Simulation summary

formula & space group & case & functional & mean NN distance [Å] & shortest C–neighbor distance in the first coordination shell [Å] & maximum first-shell bond length around carbon [Å] \\
\hline
rhombohedral graphite (C) & R-3m & +2% uniaxial strain along [11-20], other dimensions held & r2SCAN+rVV10 & 1.421 & 1.421 & 1.437 \\